| Compound | Case | Functional | Remark | Bond cleavage energy at 0 K [eV] |
|---|---|---|---|---|
| the gas-phase dissociation SiH2Br2 → SiHBr2 + H | - | B2GP-PLYP-D3(BJ)//ωB97X-D3(BJ) | not checked against measurements | 3.70 |
| gas-phase dissociation AsH2(SiMe3) → AsH2 + SiMe3 | - | ωB97M-V//ωB97X-D3(BJ) | not checked against measurements | 2.99 |
| gas-phase dissociation TiMeCl → TiCl + CH3 | - | CCSD(T)//ωB97X-D3(BJ) | not checked against measurements | 2.84 |
| CF₂NO + F channel of gas-phase CF₃NO dissociation | parent molecule: trifluoronitrosomethane | CCSD(T)//ωB97X-D3(BJ) | not checked against measurements | 4.42 |
| TiF + O channel of gas-phase TiOF dissociation | - | ωB97M-V//ωB97X-D3(BJ) | not checked against measurements | 6.70 |
| gas-phase dissociation Hf(EtCp)(NMe2)3 → Hf(EtCp)(NMe2)2 + NMe2 | - | PBE0-D3(BJ)//ωB97X-D3(BJ) | not checked against measurements | 3.70 |
| GeBr₂I + I channel of gas-phase GeBr₂I₂ dissociation | - | B2GP-PLYP-D3(BJ)//ωB97X-D3(BJ) | not checked against measurements | 2.41 |
| SiO + Cl channel of gas-phase SiOCl dissociation | - | PBE0-D3(BJ)//ωB97X-D3(BJ) | not checked against measurements | 2.07 |
| CFCl + F channel of gas-phase CF₂Cl dissociation | - | PBE0-D3(BJ)//ωB97X-D3(BJ) | not checked against measurements | 4.17 |
| RuCl₂(OH) → RuCl₂ + OH (gas phase) | - | ωB97M-V//ωB97X-D3(BJ) | not checked against measurements; a ground state's spin is unsure | 2.40 |
| gas-phase dissociation HfCl2(NMe2)2 → HfCl2(NMe2) + NMe2 | - | PBE0-D3(BJ)//ωB97X-D3(BJ) | not checked against measurements | 4.01 |
| gas-phase dissociation CoCp(N2) → CoCp + N2 | - | r²SCAN-D4//ωB97X-D3(BJ) | not checked against measurements | 1.59 |
| gas-phase dissociation InMe(OH2) → In(OH2) + CH3 | - | r²SCAN-D4//ωB97X-D3(BJ) | not checked against measurements | 2.12 |
| the gas-phase dissociation InMe2(NH3) → InMe2 + NH3 | - | r²SCAN-D4//ωB97X-D3(BJ) | not checked against measurements | 0.53 |
| gas-phase dissociation HfCp2F → HfCpF + Cp | - | PBE0-D3(BJ)//ωB97X-D3(BJ) | not checked against measurements | 4.47 |
| the gas-phase dissociation InMe2(iBu) → InMe(iBu) + CH3 | - | PBE0-D3(BJ)//ωB97X-D3(BJ) | not checked against measurements | 2.61 |
| the gas-phase dissociation TeO2(OH)2 → TeO(OH)2 + O | - | CCSD(T)//ωB97X-D3(BJ) | not checked against measurements | 2.27 |
| gas-phase dissociation HNEtMe → CH2NHMe + CH3 | parent molecule: ethylmethylamine | CCSD(T)//ωB97X-D3(BJ) | not checked against measurements | 3.46 |
| CoH(CO) → CoH + CO (gas phase) | - | B2GP-PLYP-D3(BJ)//ωB97X-D3(BJ) | not checked against measurements; spin-contaminated; an electronic state is unsure | 2.35 |
| SnH(OH) + H channel of gas-phase SnH₂(OH) dissociation | - | ωB97M-V//ωB97X-D3(BJ) | not checked against measurements | 1.51 |
| dissociation of gaseous Ge(SiH₃) into Ge and SiH₃ | - | r²SCAN-D4//ωB97X-D3(BJ) | not checked against measurements; an atom's spin-orbit lowering may be too small | 2.30 |
| gas-phase dissociation AlH2(NMe3) → AlH(NMe3) + H | - | CCSD(T)//ωB97X-D3(BJ) | not checked against measurements | 2.53 |
| gas-phase dissociation GeCl3(NEt2) → GeCl3 + NEt2 | - | r²SCAN-D4//ωB97X-D3(BJ) | not checked against measurements | 2.71 |
| WF₃(OH) → WF₃ + OH (gas phase) | - | B2GP-PLYP-D3(BJ)//ωB97X-D3(BJ) | not checked against measurements; a ground state's spin is unsure | 4.65 |